Calculated properties

Pca2₁ HfO2 with Ba on 3.12% and Ta on 6.25% of the cation sites, stress-free, one quasi-random Hf29Ta2BaO64 cell, uniform polarization reversal with the polar and spacer layers swapping roles / LDA (remark: not checked against measurements) / ferroelectric switching energy barrier: 111.6 meV per formula unit / energy of the switched state relative to the initial state, with the dopant sites unchanged: 0.3 meV per formula unit / half the switched polarization along c: 56.6 μC/cm2
amorphous In-Zn-O with In:Zn = 1:1, Zn atom (bonded to 4 O; 3.32 Å from the defect) at an O vacancy (charge +2; the missing O was bonded to 4 In; nearest metals In at 2.2 Å, In at 2.3 Å, In at 2.4 Å, In at 2.8 Å and Zn at 3.2 Å) / LAK on r²SCAN geometries (remark: such values missed their lab check; a learned potential made the glass; the sign means little, as η is near 1) / ⁶⁷Zn NMR quadrupolar coupling parameter C_Q: -23.4 MHz
amorphous Ga-Zn-O with Ga:Zn = 1:5, O atom (neighbours Zn at 1.91 Å (which has 4 O), Zn at 1.97 Å (4 O), Zn at 1.99 Å (4 O), Zn at 2.05 Å (5 O)), defect-free, quenched sample 1, 1 eV broadening, energy scale calibrated to ZnO's measured peak / r²SCAN with a full core hole (remark: not checked against measurements; a learned potential made the glass) / O K-edge absorption cross section at the 1st of 2 peaks: 0.86 Mb / cross section at the 2nd of 2 maxima in the O K-edge NEXAFS: 1.24 Mb
pristine Ru(0001) after an uptake of 15.9 Cl atoms nm⁻², recoil ejection of Cl from the surface, kick along the outward normal to the Cl atom, which has 1 Cl-Ru bond to the surface and is outermost, 0.76 nm² cell at 0 K, one trajectory after a recoil of 3.496 eV / r²SCAN molecular dynamics / rise in potential energy 13.69 fs into the simulation: 0.61 eV / rise in potential energy 25.8 fs into the simulation: 1.31 eV / rise in potential energy 43.33 fs into the simulation: 1.93 eV / rise in potential energy 68.72 fs into the simulation: 2.34 eV / rise in potential energy 98.86 fs into the simulation: 2.57 eV / rise in potential energy 134.59 fs into the simulation: 2.55 eV